Computed values

Formula	Space group	System	Theory	Remark	Result
solid In(acac)3	-	molecular crystal, space group P21/c, 4 formula units per primitive cell, hypothetical packing copied from the Cr analogue	r2SCAN+rVV10//rev-vdW-DF2	the same calculation in rev-vdW-DF2 missed its lab check on differences between like compounds; melting and decomposition are ignored; a very soft mode may overstate the entropy and pressure	vapour pressure at 75 °C expressed as log₁₀(p/Pa) -0.8; vapour pressure at 125 °C expressed as log₁₀(p/Pa) 1.8; vapour pressure at 175 °C expressed as log₁₀(p/Pa) 3.9
amorphous In-Ga oxide (In:Ga = 3:1)	-	O atom (bonded to 2 In and 1 Ga; 3.94 Å from the defect) at an O vacancy (charge 0; the missing O was bonded to 2 In and 1 Ga; nearest metals In at 1.9 Å, In at 2.1 Å, Ga at 2.1 Å, In at 3.4 Å and In at 3.5 Å)	HSE06 on r2SCAN geometries	such values missed their lab check; a learned potential made the glass; it may ionize in a larger cell	NQCC C_Q for ¹⁷O 5.65 MHz
gaseous BHF	-	name: fluorohydridoboron	binary-encounter-Bethe (BEB) theory on Hartree-Fock orbitals with an ωB97M-V threshold	this method missed its lab check	σ_max (total electron-impact ionization) 3.17 Å²
hydrogen-covered germanium (001) 2×1 surface	-	reaction SnCl4(g) + H* → SnCl3* + HCl(g) (exchange with a surface group; the two bonds swap partners) at a surface Ge atom, lateral cell area of 2.56 nm²	r2SCAN+rVV10	-	ZPE(adsorbed state before reaction) − ZPE(separated reactants) 0.01 eV; ZPE correction to the reaction energy, separated reactants → separated products -0.04 eV
bilayer of GaSe-type Ga2SeTe (Te-Ga-Ga-Se from the bottom) on SnSe2 in AbC BccB stacking	-	bottom-up stacking notation, uppercase anions, strained into a commensurate 1×1 cell	rev-vdW-DF2	not checked against measurements; rough, as the gap is nearly or fully closed; sensitive to the choice of valence shells	energy relative to AbC AbbA stacking 8.55 meV per unit cell; vertical distance between the nearest atomic planes of adjacent layers 3.210 angstrom
gas-phase dissociative electron attachment e⁻ + WCl5(OSiMe3) → WCl4(OSiMe3)⁻ + Cl	-	-	r2SCAN-D4//ωB97X-D3(BJ)	not checked against measurements	thermodynamic threshold energy at 0 K 0.08 eV
TiO2(101) (anatase, clean surface)	-	F atom (in C4F6; bonded to C, and to Ti of the surface; F-C 1.38 Å, F-surface Ti 2.46 Å) of reacted hexafluorobutadiene (rearranged), adsorbate coverage of 0.86 per nm²	HSE06 ΔSCF on r2SCAN+rVV10 geometries	not checked against measurements; other products may be lower	F 1s core-electron binding-energy shift relative to molecular C4F6 in the gas phase, F bound to C at 1.31 Å -1.33 eV
amorphous gallium zinc oxide with an atomic Ga:Zn ratio of 1:1	-	Zn atom (bonded to 3 O and 1 H; to 3 O without the defect; 1.64 Å from the defect) at interstitial H (charge -1; as H on metal; nearest metals Zn at 1.6 Å, Zn at 1.6 Å, Ga at 2.7 Å, Ga at 3.0 Å and Ga at 3.4 Å)	HSE06 on r2SCAN geometries	such values missed their lab check; a learned potential made the glass; usually not the lowest form at this charge; includes a lasting rearrangement of the glass	nuclear quadrupole coupling constant C_Q of ⁶⁷Zn -24.5 MHz
N substituting for O, with F added, near the a-HfO2/a-In2O3 interface	-	in the amorphous In2O3, 2.3 Å away from interface 1	DFT-r2SCAN	one site in one model; includes a wider rearrangement of the stack; its depth differs with its charge; not checked against measurements	energy gain on capture of a free F atom (positive if bound) without change of the charge state +5 3.79 eV
In3AlAs4	P-43m	I on As's site, an ordered alloy	DD-RSH-CAM	-	d_min(I–Al), q = +2 2.83 angstrom; Δr(I) from the lattice site, q = +2 0.01 angstrom
Rh in place of one W atom 3.1 Å below the W(100) surface	-	-	r2SCAN+rVV10 on rescaled rev-vdW-DF2 geometries	the same calculation in rev-vdW-DF2 missed its lab check on pure metals	formation energy of substitutional Rh on the W site (referenced to the elemental solids) 1.07 eV; seg. energy (ref. like site at depth 4.6 Å, negative favors this site) 0.26 eV
monoclinic gallium sesquioxide	-	As substitutional on Ga (As_Ga), gallium site having 4 oxygen neighbours, mean distance 1.84 Å, excess of spin-up over spin-down worth 0 μB at charge +2 and 1 μB at charge +1	DD-r2SCAN	one charge is never the lowest (negative U)	mass-weighted atomic displacement between the relaxed +2 and +1 charge states 3.11 amu^½ Å; peak atomic displacement for the +2/+1 charge-state pair 0.35 angstrom
α-Al2O3	R-3c	Hf on Al's site next to interstitial H, charge +1, spin 1/2, about C1 symmetry, nucleus: Al with 6 O at 1.84 to 2.01 Å, 3.49 Å from the atom with the most spin	DD-PBE0 on HSE06 geometries	this charge is never the stable one; the isotropic part lacks core polarization	a_iso(²⁷Al) 4.89 MHz; ²⁷Al dipolar hyperfine coupling b (A∥ = a_iso + 2b) 0.99 MHz
SiH2I2(ad) → SiHI2(ad) + H(ad) on Co/Si-terminated CoSi(100) precovered with CO at 3.4 × 10¹⁴ cm⁻²	-	lateral cell area: 1.17 nm²	harmonic transition-state theory on RPBE//rev-vdW-DF2	-	log10 kb (s⁻¹ per site, unit coverages) at 300 °C 10.9; log10 of the reactive uptake coefficient at 300 °C, excluding site blocking by the layer 0.0
TiAlN2	I41/amd	Ar interstitial defect (Ar_i), Ar kicks one N atom off its site and occupies it, Ar pressure of 1 bar, assuming no compound formation	DFT-r2SCAN	not checked against measurements; the small cell strains the interstitial, raising its energy	base-10 logarithm of the solid solubility of argon at 100 °C in atoms per matrix atom -200.1; base-10 logarithm of the solid solubility of argon at 400 °C in atoms per matrix atom -114.1; base-10 logarithm of the solid solubility of argon at 800 °C in atoms per matrix atom -74.2
amorphous SiO2 with 4.1 OH groups per square nanometer	-	reaction O-H* + O-VO(OiPr)2* → (O)2VO(OiPr)* + iPrOH (later ligand exchange; following O-H* + VO(OiPr)3 → O-VO(OiPr)2* + iPrOH; the grafted V is bonded to one O of the surface), lateral cell area of 1.45 nm²	r2SCAN+rVV10	this method missed its lab check on barriers; one patch of a glass that a learned potential made	energy barrier 0.66 eV; reverse barrier height with respect to the products in their adsorbed state 0.21 eV; ΔE‡_overall, largest rise from any state to a subsequent one, desorption step included 1.17 eV
monoclinic hafnium(IV) oxide	-	La substitutional on Hf adjacent to a Zr substitutional on Hf (La_Hf–Zr_Hf), charge 0, spin 1/2, about C1 symmetry, nucleus: Hf with 7 O at 2.02 to 2.29 Å, 3.89 Å from the atom with the most spin	DD-PBE0 on HSE06 geometries	the isotropic part lacks core polarization	A_iso(¹⁷⁷Hf) 3.85 MHz; ¹⁷⁷Hf dipolar HFC A_dip (A∥ = A_iso + 2A_dip) 3.25 MHz
initially bare Si(111), with adatoms and rest atoms (2×2), after adsorbing 15.6 F per nm²	-	1.53 nm² cell	HSE06//r2SCAN+rVV10	a rebuilt layer, which a real surface needn't reach; r2SCAN+rVV10 missed its lab check on level shifts	modification-induced vacuum level shift, measured against the potential deep inside the slab 1.39 eV
rutile tin(IV) oxide	-	Cr substitutional on Sn (Cr_Sn), charge +1, spin 1/2, about D2h symmetry, nucleus: Sn with 6 O at 2.04 to 2.12 Å, 3.17 Å from the atom with the most spin, mean of 2 alike	PBEsol on HSE06 geometries	the ground state is unsure; the isotropic part lacks core polarization	¹¹⁹Sn isotropic hyperfine parameter -675 MHz; ¹¹⁹Sn dipolar hyperfine coupling T (A∥ = a_iso + 2T) -13.3 MHz
H-covered (110) surface of diamond	-	reaction SiH3(g) + H* → SiH4(g) (abstraction by a radical) at a surface C atom, lateral cell area of 1.07 nm²	HSE06-D3(BJ)//r2SCAN+rVV10 with a CCSD(T) cluster correction	r2SCAN+rVV10 missed its lab check on barriers	activation energy from the adsorbed state 0.77 eV; transition-state energy relative to the separated reactants 0.51 eV; reverse barrier height with respect to the products in their adsorbed state 0.49 eV; ΔE‡_overall, largest rise from any state to a subsequent one, desorption step included 0.77 eV
10-cation-layer free-standing (11-20) slab of hexagonal wurtzite ZnO (P63mc)	-	1 × (O → 2 Cl) per face per cell, cell area 29 Å²	LDA on r2SCAN+rVV10 geometries	not checked against measurements	surface energy σ (mean of both faces, relative to the crystal and free HCl and H2O at 0 K) 0.1 J/m2; energy relative to the bulk wurtzite (P63mc) phase and free HCl and H2O at 0 K 14.3 meV per cation; reaction energy relative to the bare film per O replaced by 2 Cl, consuming HCl and releasing H2O (negative if favorable) -2.071 eV; magnitude of the vacuum potential step across the slab 0.01 eV
diantimony tritelluride	-	PKA on the Te sublattice, tetradymite, CN = 3 (Sb), 140-atom cell, T = 0 K, r2SCAN+rVV10 cell parameters, knock-on direction ≈3° off [000-1] and 121° off the line to a bonded neighbour, straight path missing the Sb atom 4.8 Å ahead by 2.2 Å, E_PKA = 10.9 eV, single trajectory	RPBE on r2SCAN geometries	not checked against measurements	trajectory's peak potential energy above that of the defect-free crystal 8.67 eV
gas-phase dissociation VCl3(NHtBu) → VCl2(NHtBu) + Cl	-	-	ωB97M-V//ωB97X-D3(BJ)	not checked against measurements	bond dissociation energy D_0 3.13 eV
Be-Sn co-doped wurtzite GaN with 4.17% Be and 4.17% Sn on the cation sites	-	0 GPa, one Ga44Be2Sn2N48 quasirandom supercell, lowest of the unconstrained ferroelectric switching paths found, 48 formula units	HSE06 on r2SCAN+rVV10 geometries	not checked against measurements	ferroelectric switching barrier 106.3 meV per formula unit